HSE06 on r²SCAN+rVV10 geometries run on a free-standing (10-10) film of 4 cation layers cut from hexagonal (P-3m1) La2O3, indexed on a 3.9 × 3.9 × 6.1 Å cell, 2×1 cell, with 2 HF taken up on each face per 48 Å² cell (remark: not checked against measurements; sensitive to the arrangement of H; the k-mesh can miss a band edge) finished: mean IE of the two faces = 6.64 eV, electron affinity E_vac − EC (avg. of both sides) = 1.35 eV, calculated band gap Eg (counting any surface states) = 5.3 eV
one-shot HSE06 on r²SCAN+rVV10 orbitals and geometries run on a free-standing (101) film of 6 cation layers cut from tetragonal (P42/nmc) ZrO2, indexed on a 3.6 × 3.6 × 5.2 Å cell, bare, doped with 1 Mg for Zr and 1 O vacancy per 45 Å² cell, dopants in the outermost cation layer (remark: not checked against measurements; the k-mesh can miss a band edge) finished: ionisation potential of the dopant-side surface = 7.26 eV, ionization energy at the surface far from the dopants = 7.48 eV, electron affinity (EA) at the face closest to the dopants = 2.18 eV, electron affinity (EA) at the face farther from the dopants = 2.40 eV, calculated band gap Eg (counting any surface states) = 5.1 eV
one-shot HSE06 on r²SCAN+rVV10 orbitals and geometries run on M-phase (P21/c) ZrO2 (111) film with 6 layers of metal ions and vacuum on both sides, bare, doped with 1 Ti for Zr per 49 Å² cell, dopants in the outermost cation layer (remark: not checked against measurements; the k-mesh can miss a band edge) finished: ionisation potential of the dopant-side surface = 8.17 eV, ionization energy at the surface far from the dopants = 7.87 eV, electron affinity (EA) at the face closest to the dopants = 2.74 eV, electron affinity (EA) at the face farther from the dopants = 2.44 eV, calculated band gap Eg (counting any surface states) = 5.4 eV
r²SCAN+rVV10 run on unsupported 6-cation-layer (100) slab cleaved from ferroelectric o-ZrO2 (Pca21), polar axis c, 1×2 cell, bare, doped with 2 Nd for Zr and 1 O vacancy per 51 Å² cell, dopants in the outermost cation layer (remark: not checked against measurements; the doped film is only metastable; the k-mesh can miss a band edge; 4f levels left out) finished: ionisation potential of the dopant-side surface = 6.03 eV, ionization energy at the surface far from the dopants = 7.59 eV, electron affinity (EA) at the face closest to the dopants = 2.05 eV, electron affinity (EA) at the face farther from the dopants = 3.61 eV, calculated band gap Eg (counting any surface states) = 4.0 eV
one-shot HSE06 on r²SCAN+rVV10 orbitals and geometries run on a free-standing (001) film of 6 cation layers cut from monoclinic (P21/c) ZrO2, 2×1 cell, bare, doped with 1 Al for Zr and 1 interstitial H per 54 Å² cell, dopants in the middle layers (remark: not checked against measurements; the k-mesh can miss a band edge) finished: IP (surface with the higher vacuum level) = 8.94 eV, ionization energy of the surface with the lower vacuum level = 8.87 eV, electron affinity (EA) at the higher-vacuum-level face = 3.48 eV, electron affinity of the surface with the lower vacuum level = 3.41 eV, calculated band gap Eg (counting any surface states) = 5.5 eV
r²SCAN+rVV10 run on unsupported 6-cation-layer (100) slab cleaved from ferroelectric o-ZrO2 (Pca21), polar axis c, 1×2 cell, bare, doped with 1 Hf for Zr per 51 Å² cell, dopants in the second cation layer (remark: not checked against measurements; the doped film is only metastable; the k-mesh can miss a band edge) finished: ionisation potential of the dopant-side surface = 7.56 eV, ionization energy at the surface far from the dopants = 7.58 eV, electron affinity (EA) at the face closest to the dopants = 3.57 eV, electron affinity (EA) at the face farther from the dopants = 3.58 eV, calculated band gap Eg (counting any surface states) = 4.0 eV
r²SCAN+rVV10 run on free-standing TiO2 in the rutile structure (P42/mnm, (110) slab, thickness = 6 cation layers), 2×1 cell, bare, doped with 1 Y for Ti and 1 interstitial H per 38 Å² cell, dopants in the outermost cation layer (remark: not checked against measurements; the k-mesh can miss a band edge) finished: ionisation potential of the dopant-side surface = 6.38 eV, ionization energy at the surface far from the dopants = 7.62 eV, electron affinity (EA) at the face closest to the dopants = 4.03 eV, electron affinity (EA) at the face farther from the dopants = 5.28 eV, calculated band gap Eg (counting any surface states) = 2.4 eV
r²SCAN+rVV10 run on free-standing Hf0.5Zr0.5O2 slab (parent phase: antipolar orthorhombic Pbca, orientation: (001), cation layers: 6), indexed on a 10.0 × 5.2 × 5.1 Å cell, Hf and Zr in alternate planes, bare, doped with 2 La for Hf and 1 O vacancy per 53 Å² cell, dopants in the outermost cation layer (remark: not checked against measurements; the k-mesh can miss a band edge) finished: ionisation potential of the dopant-side surface = 5.67 eV, ionization energy at the surface far from the dopants = 7.07 eV, electron affinity (EA) at the face closest to the dopants = 2.11 eV, electron affinity (EA) at the face farther from the dopants = 3.51 eV, calculated band gap Eg (counting any surface states) = 3.6 eV
one-shot HSE06 on r²SCAN+rVV10 orbitals and geometries run on M-phase (P21/c) HfO2 (001) film with 6 layers of metal ions and vacuum on both sides, 2×1 cell, bare, doped with 2 Dy for Hf and 1 O vacancy per 53 Å² cell, dopants in the outermost cation layer (remark: not checked against measurements; the k-mesh can miss a band edge; 4f levels left out) finished: ionisation potential of the dopant-side surface = 7.46 eV, ionization energy at the surface far from the dopants = 8.10 eV, electron affinity (EA) at the face closest to the dopants = 2.43 eV, electron affinity (EA) at the face farther from the dopants = 3.08 eV, calculated band gap Eg (counting any surface states) = 5.0 eV
r²SCAN+rVV10 run on freestanding (100) film of cubic-phase CeO2 (fluorite, space group Fm-3m) with a thickness of 6 cation layers, with 1 × (3 O replaced by 2 N) on each face per 29 Å² cell (remark: the same calculation in HSE06 missed its lab check; the k-mesh can miss a band edge) finished: average bulk-referenced IP of the two surfaces = 5.60 eV
one-shot HSE06 on r²SCAN+rVV10 orbitals and geometries run on M-phase (P21/c) Hf0.5Zr0.5O2 (001) film with 6 layers of metal ions and vacuum on both sides, Hf and Zr in alternate planes, 2×1 cell, bare, doped with 2 Nd for Hf and 1 O vacancy per 53 Å² cell, dopants in the middle layers (remark: not checked against measurements; the k-mesh can miss a band edge; 4f levels left out) finished: IE on the side of the slab with the higher vacuum level before doping = 8.32 eV, vacuum level minus VBM at the face whose vacuum level was lower before doping = 8.12 eV, χ at the face whose vacuum level was higher before doping = 3.56 eV, EA at the face with the lower vacuum level prior to doping = 3.36 eV, calculated band gap Eg (counting any surface states) = 4.8 eV
one-shot HSE06 on r²SCAN+rVV10 orbitals and geometries run on M-phase (P21/c) ZrO2 (-111) film with 6 layers of metal ions and vacuum on both sides, with 2 H2O taken up on each face, doped with 1 Si for Zr per 44 Å² cell, dopants in the middle layers (remark: not checked against measurements; sensitive to the arrangement of H; the k-mesh can miss a band edge) finished: IP (surface with the higher vacuum level) = 7.42 eV, ionization energy of the surface with the lower vacuum level = 6.96 eV, electron affinity (EA) at the higher-vacuum-level face = 2.19 eV, electron affinity of the surface with the lower vacuum level = 1.73 eV, calculated band gap Eg (counting any surface states) = 5.2 eV
one-shot HSE06 on r²SCAN+rVV10 orbitals and geometries run on a free-standing (10-10) film of 6 cation layers cut from wurtzite (P63mc) GaN, 2×1 cell, bare, doped with 1 Sc for Ga per 33 Å² cell, dopants in the second cation layer (remark: not checked against measurements; the k-mesh can miss a band edge) finished: ionisation potential of the dopant-side surface = 6.30 eV, ionization energy at the surface far from the dopants = 6.52 eV, electron affinity (EA) at the face closest to the dopants = 3.40 eV, electron affinity (EA) at the face farther from the dopants = 3.62 eV, calculated band gap Eg (counting any surface states) = 2.9 eV
r²SCAN+rVV10 run on M-phase (P21/c) ZrO2 (111) film with 6 layers of metal ions and vacuum on both sides, bare, doped with 2 Y for Zr and 1 O vacancy per 49 Å² cell, dopants in the second cation layer (remark: not checked against measurements; the k-mesh can miss a band edge) finished: ionisation potential of the dopant-side surface = 6.37 eV, ionization energy at the surface far from the dopants = 7.11 eV, electron affinity (EA) at the face closest to the dopants = 2.60 eV, electron affinity (EA) at the face farther from the dopants = 3.34 eV, calculated band gap Eg (counting any surface states) = 3.8 eV
r²SCAN+rVV10 run on a free-standing (0001) film of 7 cation layers cut from wurtzite (P63mc) ZnO, 2×2 cell, with 2 × (OH⁻ added on the positive face and H⁺ added on the negative face), doped with 2 N for O and 1 O vacancy per 36 Å² cell, dopants in the outermost cation layer at the polarization's positive face (remark: not checked against measurements; sensitive to the arrangement of H; the k-mesh can miss a band edge) finished: ionization energy (IE) of the surface toward which the polarization points = 4.21 eV, ionisation potential at the negatively polarised face = 4.02 eV, E_vac − E_CBM at the positive polar face = 3.59 eV, electron affinity (EA) on the face with negative polarisation charge = 3.39 eV, calculated band gap Eg (counting any surface states) = 0.6 eV
one-shot HSE06 on r²SCAN+rVV10 orbitals and geometries run on unsupported 6-cation-layer (111) slab cleaved from ferroelectric o-Hf0.5Zr0.5O2 (Pca21), polar axis c, Hf and Zr in alternate planes, with 1 × (OH⁻ added on the positive face and H⁺ added on the negative face), doped with 1 Si for Hf per 45 Å² cell, dopants in the middle layers (remark: not checked against measurements; sensitive to the arrangement of H; the k-mesh can miss a band edge) finished: ionization energy (IE) of the surface toward which the polarization points = 7.36 eV, ionisation potential at the negatively polarised face = 6.40 eV, E_vac − E_CBM at the positive polar face = 2.32 eV, electron affinity (EA) on the face with negative polarisation charge = 1.35 eV, calculated band gap Eg (counting any surface states) = 5.0 eV